First-principles data

With r2SCAN, we obtain for KAl(CO3)2 in R-3 a volume per atom of 11.4 Å3/atom.
With r²SCANh, we obtain for monoclinic Mg3ZnS4 in P2/m a volume per atom of 18.1 Å3/atom.
With r2SCAN, we obtain for tetragonal BeCO3 in P42/mbc a volume per atom of 10.3 Å3/atom.
Calculations on tetragonal MnTaNbO6 in P42nm with r²SCAN+U yield a mass per unit volume of 6.63 g/cc and an energy relative to competing phases of 25 meV atom⁻¹.
With r2SCAN, we obtain for orthorhombic TaFeAs in Pnma (ISPIN = 1) a volume per atom of 13.7 Å3/atom.
With r2SCAN, we obtain for K5Th2F13 in Cmc21 a volume per atom of 16.5 Å3/atom.
With HSE06, we obtain for K2ZnGeTe4 in C2 a theoretical band gap of 1.64 eV.
Calculations on Li2Mn(OH)6 in P31c with r²SCAN+rVV10 yield a mass per unit volume of 2.73 g/cc, an energy relative to competing phases of 48 meV atom⁻¹ and an E_coh of 4.03 eV/atom.
With PBE, we obtain for tetragonal MnGaSi in P4/nmm a total magnetic moment per atom of 0.53 μ_B/atom.
With HSE06, we obtain for Cs3LaCl6 in R-3c a volume per atom of 43.0 Å3/atom.
With r2SCAN, we obtain for rhombohedral LiVF3 in R3c an enthalpy of formation of -3.07 eV/atom.
Calculations on monoclinic NaGaB2O5 in Cc with r2SCAN yield a total magnetic moment per atom of 0.00 μ_B/atom.
Calculations on monoclinic KGdGeSe4 in P21 with r²SCAN+rVV10 yield a volume per atom of 28.3 Å3/atom.
Calculations on tetragonal ThFe2Ge2 in I4/mmm with r2SCAN yield a theoretical band gap of 0.00 eV.
Calculations on hexagonal Li2Re2CN2 in P63/mmc with r2SCAN yield an enthalpy of formation of -0.31 eV/atom.
Calculations on tetragonal K5AuO2I2 in I4/mmm with r2SCAN yield a total magnetic moment per atom of 0.00 μ_B/atom.
With r²SCAN+rVV10, we obtain for Zr2Br3Cl3 in Pmmn a total magnetic moment per atom of 0.00 μ_B/atom.
Calculations on hexagonal Lu2Hf2SiS3 in P63/mmc (ISPIN = 1) with PBE yield a volume per atom of 19.3 Å3/atom.
With DD-RSH-CAM, we obtain for rhombohedral Li2BeH4 in R-3 a theoretical E_g^dir − E_g (DD-RSH-CAM) of 0.00 eV.
Calculations on Co5Fe4Ge3O16 in C2 with r2SCAN yield a total magnetic moment per atom of 0.96 μ_B/atom.
With HSE06, we obtain for hexagonal Rb3La(O2)3 in P-62m a theoretical lowest direct bandgap of 3.64 eV, a mass per unit volume of 3.54 g/cc and an energy relative to competing phases of 221 meV atom⁻¹.
Calculations on orthorhombic LuCoH3 in Cmcm with r2SCAN yield a volume per atom of 8.6 Å3/atom.
With PBEsol, we obtain for hexagonal IrAl3 in P63/mmc (compare: elements) a volume calculated with the PBEsol functional of 15.25 Å3/atom and a formation energy calculated with the PBEsol functional of -0.647 eV/atom.
Calculations on LiBa2(HF2)F4 in Amm2 with r²SCAN+rVV10 yield a volume per atom of 12.6 Å3/atom.